{"formula": "an isolated pair of neutral Kr and Rb atoms", "case": "lowest electronic state found, relative to the separate atoms", "xc": "scalar-relativistic PBE0", "remark": "not checked against measurements", "interaction energy (0.7 Å apart) [eV]": 675.0, "interaction energy (0.8 Å apart) [eV]": 423.8, "interaction energy (0.9 Å apart) [eV]": 281.4, "interaction energy (1 Å apart) [eV]": 192.3, "interaction energy (1.1 Å apart) [eV]": 133.4, "interaction energy (1.2 Å apart) [eV]": 94.44}
{"formula": "isolated neutral V–Pb diatomic system", "case": "lowest-energy state found, with respect to the isolated atoms", "xc": "scalar-relativistic ωB97M-V", "remark": "not checked against measurements; lacks spin-orbit coupling, which matters here", "interaction energy (1 Å apart) [eV]": 190.4, "interaction energy (1.1 Å apart) [eV]": 127.2, "interaction energy (1.2 Å apart) [eV]": 85.74, "interaction energy (1.3 Å apart) [eV]": 57.55, "interaction energy (1.4 Å apart) [eV]": 38.19, "interaction energy (1.5 Å apart) [eV]": 25.30}
{"formula": "an isolated pair of neutral S and Cs atoms", "case": "lowest electronic state found, relative to the separate atoms", "xc": "scalar-relativistic ωB97M-V", "remark": "not checked against measurements", "interaction energy (2 Å apart) [eV]": 1.440, "interaction energy (2.2 Å apart) [eV]": -0.916, "interaction energy (2.4 Å apart) [eV]": -2.125}
{"formula": "isolated neutral Te–Te diatomic system", "case": "lowest-energy state found, with respect to the isolated atoms", "xc": "scalar-relativistic r2SCAN", "remark": "not checked against measurements", "interaction energy (2.4 Å apart) [eV]": -2.893}
{"formula": "an isolated pair of neutral Ge atoms", "case": "lowest electronic state found, relative to the separate atoms", "xc": "scalar-relativistic LDA", "remark": "not checked against measurements", "interaction energy (0.6 Å apart) [eV]": 892.7, "interaction energy (0.7 Å apart) [eV]": 523.7, "interaction energy (0.8 Å apart) [eV]": 293.9, "interaction energy (0.9 Å apart) [eV]": 168.4, "interaction energy (1 Å apart) [eV]": 99.94, "interaction energy (1.1 Å apart) [eV]": 60.78}
{"formula": "isolated neutral N–Xe diatomic system", "case": "lowest-energy state found, with respect to the isolated atoms", "xc": "scalar-relativistic r2SCAN", "remark": "not checked against measurements", "interaction energy (1.1 Å apart) [eV]": 46.71, "interaction energy (1.2 Å apart) [eV]": 29.20, "interaction energy (1.3 Å apart) [eV]": 18.25, "interaction energy (1.4 Å apart) [eV]": 11.51, "interaction energy (1.5 Å apart) [eV]": 7.391, "interaction energy (1.6 Å apart) [eV]": 4.919}
{"formula": "an isolated pair of neutral Ar and Nb atoms", "case": "lowest electronic state found, relative to the separate atoms", "xc": "scalar-relativistic CCSD(T)", "remark": "not checked against measurements", "interaction energy (0.8 Å apart) [eV]": 311.9, "interaction energy (0.9 Å apart) [eV]": 199.0, "interaction energy (1 Å apart) [eV]": 128.8, "interaction energy (1.1 Å apart) [eV]": 86.33, "interaction energy (1.2 Å apart) [eV]": 58.29, "interaction energy (1.3 Å apart) [eV]": 39.64}
{"formula": "an isolated pair of neutral Rb atoms", "case": "lowest electronic state found, relative to the separate atoms", "xc": "scalar-relativistic CCSD(T)", "remark": "not checked against measurements", "interaction energy (1.3 Å apart) [eV]": 73.44, "interaction energy (1.4 Å apart) [eV]": 52.85, "interaction energy (1.5 Å apart) [eV]": 38.41, "interaction energy (1.6 Å apart) [eV]": 28.08, "interaction energy (1.8 Å apart) [eV]": 15.09, "interaction energy (2 Å apart) [eV]": 8.097}
{"formula": "isolated neutral Ne–Pb diatomic system", "case": "lowest-energy state found, with respect to the isolated atoms", "xc": "scalar-relativistic LDA", "remark": "not checked against measurements; lacks spin-orbit coupling, which matters here", "interaction energy (1.5 Å apart) [eV]": 11.28, "interaction energy (1.6 Å apart) [eV]": 7.247, "interaction energy (1.8 Å apart) [eV]": 2.946, "interaction energy (2 Å apart) [eV]": 1.122, "interaction energy (2.2 Å apart) [eV]": 0.356, "interaction energy (2.4 Å apart) [eV]": 0.051}
{"formula": "isolated neutral Kr–W diatomic system", "case": "lowest-energy state found, with respect to the isolated atoms", "xc": "scalar-relativistic r2SCAN", "remark": "not checked against measurements; lacks spin-orbit coupling, which matters here", "interaction energy (1.8 Å apart) [eV]": 8.879, "interaction energy (2 Å apart) [eV]": 4.255, "interaction energy (2.2 Å apart) [eV]": 2.167, "interaction energy (2.4 Å apart) [eV]": 1.030, "interaction energy (2.6 Å apart) [eV]": 0.491, "interaction energy (2.8 Å apart) [eV]": 0.228}
{"formula": "an isolated pair of neutral Br atoms", "case": "lowest electronic state found, relative to the separate atoms", "xc": "scalar-relativistic Hartree-Fock", "remark": "not checked against measurements", "interaction energy (0.7 Å apart) [eV]": 619.1, "interaction energy (0.8 Å apart) [eV]": 372.8, "interaction energy (0.9 Å apart) [eV]": 238.3, "interaction energy (1 Å apart) [eV]": 157.7, "interaction energy (1.1 Å apart) [eV]": 105.5, "interaction energy (1.2 Å apart) [eV]": 70.30}
{"formula": "an isolated pair of neutral K and Sc atoms", "case": "lowest electronic state found, relative to the separate atoms", "xc": "scalar-relativistic r2SCAN", "remark": "not checked against measurements", "interaction energy (0.2 Å apart) [eV]": 7756.7, "interaction energy (0.25 Å apart) [eV]": 4983.2, "interaction energy (0.3 Å apart) [eV]": 3289.6, "interaction energy (0.35 Å apart) [eV]": 2254.7, "interaction energy (0.4 Å apart) [eV]": 1602.5, "interaction energy (0.45 Å apart) [eV]": 1169.8}
{"formula": "isolated neutral Cu–W diatomic system", "case": "lowest-energy state found, with respect to the isolated atoms", "xc": "scalar-relativistic LDA", "remark": "not checked against measurements; lacks spin-orbit coupling, which matters here", "interaction energy (1.6 Å apart) [eV]": 5.471, "interaction energy (1.8 Å apart) [eV]": 0.079, "interaction energy (2 Å apart) [eV]": -2.061, "interaction energy (2.2 Å apart) [eV]": -2.750}
{"formula": "an isolated pair of neutral V and Ga atoms", "case": "lowest electronic state found, relative to the separate atoms", "xc": "scalar-relativistic ωB97M-V", "remark": "not checked against measurements", "interaction energy (1.2 Å apart) [eV]": 39.10, "interaction energy (1.3 Å apart) [eV]": 25.55, "interaction energy (1.4 Å apart) [eV]": 16.97, "interaction energy (1.5 Å apart) [eV]": 11.08, "interaction energy (1.6 Å apart) [eV]": 7.197, "interaction energy (1.8 Å apart) [eV]": 2.521}
{"formula": "isolated neutral Co–As diatomic system", "case": "lowest-energy state found, with respect to the isolated atoms", "xc": "scalar-relativistic CCSD(T)", "remark": "not checked against measurements", "interaction energy (0.25 Å apart) [eV]": 9249.7, "interaction energy (0.8 Å apart) [eV]": 274.2, "interaction energy (0.9 Å apart) [eV]": 165.2, "interaction energy (1.1 Å apart) [eV]": 59.60, "interaction energy (1.2 Å apart) [eV]": 36.12, "interaction energy (1.3 Å apart) [eV]": 21.55}
{"formula": "isolated neutral As–Re diatomic system", "case": "lowest-energy state found, with respect to the isolated atoms", "xc": "scalar-relativistic ωB97M-V", "remark": "not checked against measurements; lacks spin-orbit coupling, which matters here", "interaction energy (1 Å apart) [eV]": 189.6, "interaction energy (1.1 Å apart) [eV]": 120.1, "interaction energy (1.2 Å apart) [eV]": 77.19, "interaction energy (1.3 Å apart) [eV]": 49.32, "interaction energy (1.4 Å apart) [eV]": 30.64, "interaction energy (1.5 Å apart) [eV]": 17.93}
{"formula": "isolated neutral Mg–Al diatomic system", "case": "lowest-energy state found, with respect to the isolated atoms", "xc": "scalar-relativistic Hartree-Fock", "remark": "not checked against measurements", "interaction energy (0.1 Å apart) [eV]": 11609.5, "interaction energy (0.125 Å apart) [eV]": 8156.9, "interaction energy (0.15 Å apart) [eV]": 6030.2, "interaction energy (0.2 Å apart) [eV]": 3588.4, "interaction energy (0.25 Å apart) [eV]": 2269.5, "interaction energy (0.3 Å apart) [eV]": 1504.4}
{"formula": "isolated neutral Li–Xe diatomic system", "case": "lowest-energy state found, with respect to the isolated atoms", "xc": "scalar-relativistic r2SCAN", "remark": "not checked against measurements", "interaction energy (2.4 Å apart) [eV]": 0.465, "interaction energy (2.6 Å apart) [eV]": 0.267, "interaction energy (2.8 Å apart) [eV]": 0.165, "interaction energy (3 Å apart) [eV]": 0.107, "interaction energy (3.25 Å apart) [eV]": 0.062, "interaction energy (3.5 Å apart) [eV]": 0.030}
{"formula": "isolated neutral Hf–W diatomic system", "case": "lowest-energy state found, with respect to the isolated atoms", "xc": "scalar-relativistic ωB97M-V", "remark": "not checked against measurements", "interaction energy (0.4 Å apart) [eV]": 10118.7, "interaction energy (0.45 Å apart) [eV]": 7052.5, "interaction energy (0.5 Å apart) [eV]": 4960.4, "interaction energy (0.6 Å apart) [eV]": 2518.7, "interaction energy (0.7 Å apart) [eV]": 1345.5, "interaction energy (0.8 Å apart) [eV]": 755.7}
{"formula": "isolated neutral C–Sb diatomic system", "case": "lowest-energy state found, with respect to the isolated atoms", "xc": "scalar-relativistic PBE0", "remark": "not checked against measurements; the basis may hold a barely bound electron too tightly", "interaction energy (0.15 Å apart) [eV]": 10048.4}
{"formula": "isolated neutral O–Ge diatomic system", "case": "lowest-energy state found, with respect to the isolated atoms", "xc": "scalar-relativistic Hartree-Fock", "remark": "not checked against measurements", "interaction energy (0.15 Å apart) [eV]": 8668.1, "interaction energy (0.2 Å apart) [eV]": 4936.6, "interaction energy (0.25 Å apart) [eV]": 3124.9, "interaction energy (0.3 Å apart) [eV]": 2120.2, "interaction energy (0.35 Å apart) [eV]": 1435.0, "interaction energy (0.4 Å apart) [eV]": 991.5}
{"formula": "isolated neutral Ta–Bi diatomic system", "case": "lowest-energy state found, with respect to the isolated atoms", "xc": "scalar-relativistic ωB97M-V", "remark": "not checked against measurements", "interaction energy (1 Å apart) [eV]": 353.5, "interaction energy (1.1 Å apart) [eV]": 228.6}
{"formula": "isolated neutral Na–Zn diatomic system", "case": "lowest-energy state found, with respect to the isolated atoms", "xc": "scalar-relativistic LDA", "remark": "not checked against measurements", "interaction energy (0.45 Å apart) [eV]": 888.0, "interaction energy (0.5 Å apart) [eV]": 651.8, "interaction energy (0.6 Å apart) [eV]": 374.1, "interaction energy (0.7 Å apart) [eV]": 229.2, "interaction energy (0.8 Å apart) [eV]": 141.0, "interaction energy (0.9 Å apart) [eV]": 85.37}
{"formula": "isolated neutral Cl–Sb diatomic system", "case": "lowest-energy state found, with respect to the isolated atoms", "xc": "scalar-relativistic CCSD(T)", "remark": "not checked against measurements", "interaction energy (0.9 Å apart) [eV]": 219.7, "interaction energy (1 Å apart) [eV]": 146.3, "interaction energy (1.1 Å apart) [eV]": 99.25, "interaction energy (1.2 Å apart) [eV]": 67.23, "interaction energy (1.3 Å apart) [eV]": 44.75, "interaction energy (1.4 Å apart) [eV]": 28.90}